First-principles data

CrCu2O5 (C2/m) by r²SCAN+U => formation energy from the elements -1.2 eV per atom
Sn18MgS41 (P1) by r²SCAN+rVV10 => formation energy from the elements -0.5 eV per atom
RuSiO5 (C2/c) by r²SCAN+rVV10 (remark: the magnetic order is undecided) => net magnetization 0.0 μ_B/atom
Hf3CrN5 (C2/m) by r²SCAN => site magnetic moment (max.) 2.35 Bohr magnetons, magnetization 0.00 T, magnetic energy difference ΔE = E_other − E_FM (lowest-energy other order) -99 meV per magnetic atom
manganese bismuth (P4/nmm) by r²SCAN+rVV10 => formation energy from the elements 0.2 eV per atom; vs measured: MnBi (P63/mmc): formation enthalpy = -4.7 kcal/mol, or -0.102 eV/atom (298 K)
Al2B5 (P6/m) by r²SCAN => net magnetization 0.0 μ_B/atom
Os3MnLi (P-3m1) by r²SCAN => average volume per atom 15 Å^3/atom
V2Ti3Ba2O9 (Amm2) by r²SCAN+U (remark: the magnetic order is undecided) => site magnetic moment (max.) 1.49 Bohr magnetons, magnetization 0.05 T, magnitude of the spin polarization at the Fermi level 41 %, magnetic energy difference ΔE = E_other − E_FM (lowest-energy other order) -248.2 meV per magnetic atom